Computed values

Pd₅Zn (space group P4/mmm) by GGA-PBEsol -> N(E) within ~0.4 eV of E_F 1.184 states/eV per atom
Zr₃Ta₃Al₂C₄ (space group P3m1), neutral missing Zr atom (site 1 of 3), 36-atom supercell by OFR2 -> N(E) within ~0.4 eV of E_F 0.324 states/eV per atom
Sc₂IrCrO₈ (space group Cmmm) by vdW-DF-cx -> N(E) within ~0.4 eV of E_F 0.479 states/eV per atom, degree of spin polarisation around E_F 18.29 %, maximum local spin moment 1.388 Bohr magnetons
Ti₅Co₂ (space group C2/c), neutral Co-on-Ti antisite defect (13-fold site), 28-atom supercell by BEEF-vdW (remark: doubtful: the average over energy may be far from the value at the Fermi level itself, and can even change the other way) -> N(E) within ~0.4 eV of E_F 1.100 states/eV per atom
Ca₃Ag₂Zn₂P₄ (space group P3̄m1), neutral Ag-on-P antisite defect (3-fold site), 33-atom supercell by r²SCAN -> N(E) within ~0.4 eV of E_F 0.231 states/eV per atom
MgPtPdAu (space group Pmmm), neutral Pd-on-Pt antisite defect, 32-atom supercell by r2SCAN+SOC -> N(E) within ~0.4 eV of E_F 0.550 states/eV per atom
PdNiSn2 (space group P4mm) by r²SCAN -> N(E) within ~0.4 eV of E_F 0.361 states/eV per atom
In₂Te (space group P3̄m1), neutral In-on-Te antisite defect, 54-atom supercell by OFR2 -> N(E) within ~0.4 eV of E_F 0.304 states/eV per atom
Ca₂IrNi₄Sb₃ (space group C222) by LDA -> N(E) within ~0.4 eV of E_F 0.857 states/eV per atom
TaPd₅Al (space group P4/mmm), neutral missing Ta atom, 28-atom supercell by GGA-PBEsol -> N(E) within ~0.4 eV of E_F 0.353 states/eV per atom
Nb₂VAu₂ (space group I4/mmm) by HISS -> N(E) within ~0.4 eV of E_F 0.513 states/eV per atom
Mo₂CoNi (space group I4/mmm), neutral missing Co atom, 32-atom supercell by r2SCAN+rVV10 -> N(E) within ~0.4 eV of E_F 0.734 states/eV per atom, degree of spin polarisation around E_F 17.06 %, cell spin magnetic moment 6.514 Bohr magnetons, maximum local spin moment 1.345 Bohr magnetons
Zr2ZnGa (space group Fmmm) by GGA-PBEsol -> N(E) within ~0.4 eV of E_F 0.681 states/eV per atom
La₄RuZn₂ (space group C2/m), substitutional Ni on the Ru site, substituted fraction x = 1/4 by r²SCAN -> N(E) within ~0.4 eV of E_F 0.869 states/eV per atom
Ba₃MgLa₃Se₈ (space group R3̄m) by GGA-PBEsol -> N(E) within ~0.4 eV of E_F 0.244 states/eV per atom
HfIrCu₄ (space group F4̄3m), substitutional Ta on the Hf site, substituted fraction x = 1/4 by r²SCAN -> N(E) within ~0.4 eV of E_F 0.542 states/eV per atom